Calculated properties

r2SCAN meta-GGA gives Rh_Ta (site 1 of 2) in triclinic bismuth tantalate (1 out of 4) a substitution energy of 9.17 eV.